HSE gives a fluorine–niobium defect pair (F_i–Nb_Hf) in monoclinic HfO2 (P2_1/c) (charge +1, spin 1/2, about C1 symmetry) a net spin on all the F atoms of 0.09 electrons, a net spin on all the Hf atoms of -0.02 electrons, a net spin on all the Nb atoms of 0.00 electrons and a net spin on all the O atoms of 0.93 electrons.

RPBE-D3//r2SCAN+rVV10 predicts that acetylacetone (enol) adsorbed on α-cristobalite SiO2(101) with 4.9 Si-H per nm² (coverage 0.61 per nm², intact) (remark: not checked against measurements; at best metastable, as a reacted form is lower in r2SCAN+rVV10) has an adsorption energy (negative if bound) of -0.40 eV.